Simulation summary

compound	symmetry	system	method	remark	result
Cs4PF	Pmn2_1	under biaxial strain of +4.5% in the (001) plane	LDA	-	density of states within about 0.4 eV of the Fermi energy 0.351 states/eV per atom
ordered Nb4NiSn0.5Si0.5	P422	under biaxial strain of +2.25% in the (110) plane	LDA	-	density of states within about 0.4 eV of the Fermi energy 0.946 states/eV per atom
ordered CGe1.5Si3.5	Cm	-	PBEsol	-	density of states within about 0.4 eV of the Fermi energy 0.150 states/eV per atom
VIrS4	P2_1/c	under 5 GPa pressure	PBEsol	-	density of states within about 0.4 eV of the Fermi energy 0.479 states/eV per atom; spin polarisation of the electronic states near the Fermi level 5.69 %; largest local magnetic moment (spin contribution) 1.333 μB
ZrSi	Cmmm	started as Cmmm	revPBE	-	density of states within about 0.4 eV of the Fermi energy 0.531 states/eV per atom
LiAg2Al	Pm-3m	-	PBEsol	doubtful	density of states within about 0.4 eV of the Fermi energy 0.298 states/eV per atom
ZrAs2	Pnma	-	PBEsol	-	density of states within about 0.4 eV of the Fermi energy 0.187 states/eV per atom
Hf2ZrNbO8	Pmm2	(001) in-plane biaxial strain of +1.5%, no out-of-plane cell relaxation	PBE	doubtful	density of states within about 0.4 eV of the Fermi energy 0.254 states/eV per atom
Zr5TiN6	C2/m	-	PBEsol	-	density of states within about 0.4 eV of the Fermi energy 0.361 states/eV per atom
Ti2VCN2	C2/m	atomic ordering with Immm symmetry	PBEsol	-	density of states within about 0.4 eV of the Fermi energy 0.450 states/eV per atom
Sn4S3Se2Te3	Pm	-2.4% uniaxial strain along [010]	optB86b-vdW	-	density of states within about 0.4 eV of the Fermi energy 0.315 states/eV per atom
TaNbN2	C2	+1% biaxial strain in the (010) plane	PBE	-	density of states within about 0.4 eV of the Fermi energy 0.135 states/eV per atom; strain energy 4.115 meV/atom; average in-plane stress (σxx + σyy)/2 (tensile > 0) 5.735 GPa